Computed values

(110)-oriented silicon with hydrogen surface termination outside the reaction site, band of the bend of SiH bonded to three Si (4 modes per cell) at the reacting site after the step SiH2Cl* → SiH* + HCl(g) (at two bonded surface atoms (Si-SiH2Cl and Si-H)), 1.3 nm² per periodic cell by GGA-PBEsol (remark: the product may have lower forms) -> harmonic wavenumber (intensity-weighted mean) 584 cm-1
α-quartz SiO2(0001) with 9.7 F per nm², band of the Si-F stretch of F bonded to Si (the lower in wavenumber of 2 such; one mode per cell), 1.4 nm² per periodic cell by GGA-PBEsol (remark: such values missed their lab check in r2SCAN+rVV10) -> harmonic wavenumber 919 cm-1